DFT results

compound & symmetry & system & functional & calculated smallest valence-to-conduction band gap at the same k-point [eV] & experiment \\
\hline
titanium dioxide & P42/nmc & on the lattice of HfO2 & GW (G0W0 from LDA) & 3.254 & unstrained TiO2 (anatase, I41/amd): smallest direct gap = 3.5 eV \\